Computed values

AgTlTe (Pnma), +1.6% biaxial strain in the (001) plane, other dimensions held / r2SCAN / calculated minimum direct band gap: 0.983 eV
LiAgLuBiTe4 (P2/m) / HLE16 / relative permittivity εr (electronic contribution, averaged over directions): 11.98 / orientationally averaged refractive index in the long-wavelength limit: 3.462
Al2BeSeTe3 (P1), -3% [100] uniaxial strain / LDA / energy difference ΔE with respect to the unstrained lattice: 3.101 meV atom⁻¹ / uniaxial stress (+ tensile, − compressive): -1.202 GPa
AuCs2I (P4/mmm) / PBEsol / θD from the mean sound velocity: 112.7 K
barium yttrium oxide (Fd-3m) / PBEsol / hole effective mass (harmonic mean over directions): 1.380 m_e / G_Hill: 34.07 GPa / E_VRH: 92.86 GPa / ν_VRH: 0.363 / isotropic aggregate VP: 5.505 km s⁻¹; vs measured: BaY2O4 (orthorhombic, Pnma): Young's modulus = 108 GPa
CGe5Si2 (Pmm2) / r2SCAN / atomic volume: 18.8 Å3/atom
MnSe2Zn (R-3m) / r2SCAN (remark: not the ground state) / density of electronic states g(E) within roughly 0.2 eV on either side of the Fermi level: 0.109 states/eV per atom / spin polarization near EF: 99.94 % / maximum spin magnetic moment on a single atom: 4.543 μ_B
NiAlP (F-43m) / SOGGA11 / compression modulus: 117 GPa
BCLa4Ni2Zn2 (I4/mmm) / PET-OMat-S (machine-learned potential) / atomic volume: 21.8 Å3/atom
CdRh5 (P4/mmm), -1.2% [110] uniaxial strain / PBEsol / atomic volume: 14.2 Å3/atom
cubic germanium(II) telluride / LDA / largest normal-mode wavenumber at the simulation cell's Brillouin-zone center: 95.78 cm⁻¹
Cd2GeN4Si (I-4) / PBEsol / compression modulus: 174 GPa
In3GaP2Sb2 (R3m), +1.2% biaxial strain in the (0001) plane / AM05 / density of electronic states g(E) within roughly 0.2 eV on either side of the Fermi level: 0.039 states/eV per atom
In2Rh2Sn (P-3m1), (0001) plane strained biaxially by -3% / PBEsol (remark: doubtful) / energy difference ΔE with respect to the unstrained lattice: 25.72 meV atom⁻¹
Ga2MgSrZn2 (P-3m1) / r2SCAN / enthalpy of formation: -0.34 eV atom⁻¹
AlB2-type hafnium diboride, (10-10) plane strained biaxially by +1.5% / HSE06 (remark: without LO-TO splitting) / highest optical phonon frequency at Γ: 833 cm⁻¹
BaHfP2 (R-3m) / LDA / density of electronic states g(E) within roughly 0.2 eV on either side of the Fermi level: 0.198 states/eV per atom / average vF: 5.721 10⁵ m/s
Ge4S2SeTe (Cm), at 0.5 GPa / MACE-MPA-0 (machine-learned potential) (remark: without LO-TO splitting) / highest optical phonon frequency at Γ: 243 cm⁻¹
PdV2 (P4/nmm), at 4 GPa / r2SCAN / volume change: -1.981 %
GeIn2Ni2 (P-3m1) / vdW-DF3-opt2 / calculated VBM–CBM gap: 0.00 eV
ordered Cs0.5Rb0.5Br (P4/mmm) / DD-r2SCANH / calculated VBM–CBM gap: 7.06 eV
LaScIn (P4/nmm) / PET-OMAD-S (machine-learned potential) / atomic volume: 28.7 Å3/atom
BrCl5InLiNa2 (P1) / r2SCAN / relative permittivity εr (electronic contribution, averaged over directions): 2.650 / orientationally averaged refractive index in the long-wavelength limit: 1.628
Au2GaInZn (P3m1) / PBEsol+D3(BJ) / density of electronic states g(E) within roughly 0.2 eV on either side of the Fermi level: 0.338 states/eV per atom